When AgZn2AlO4 [I-42m] is calculated with GGA-PBEsol, the formation energy per atom is -1.64 eV/atom. We ran GGA-PBEsol on ZnCd3S4 [Pm-3m] (remark: doubtful) and found that its DOS near EF (about ±0.4 eV) is 0.233 states/eV per atom. We ran r²SCAN on Hg2Zn2SSeTe2 [Fmm2] (remark: doubtful: the gap is so narrow that the bands may be inverted) and found that its harmonic mean of the directional hole effective masses is 0.072 m_0. We ran r²SCAN on AlTlPAs [R3m] (in the InAlPAs lattice) and found that its lowest optical phonon frequency at Γ (imaginary shown as negative) is 30.20 cm⁻¹. We ran r²SCAN+SOC on RhLuF6 [R-3] and found that its cell volume per atom is 14.3 Å^3/atom. We ran r²SCAN+D4 on Ga5P3AsSb [R3m] and found that its formation energy per atom is -0.39 eV/atom. We ran EAM (force field) on Ti2Ag [I4/mmm] (+2% uniaxial strain along [100]) and found that its lowest optical phonon frequency at Γ (imaginary shown as negative) is 114.2 cm⁻¹. When Co3Mn3Zr3Si2Ge [Imm2] is calculated with LDA (remark: doubtful: it includes the strain energy of another functional's geometry), the E_mix (ref. ZrMnCoGe and ZrMnCoSi, both F-43m) is -0.416 meV atom⁻¹.